compound	symmetry	theory	theoretical energy gap [eV]
C4O2Zr9	C2/m	r2SCAN	0.00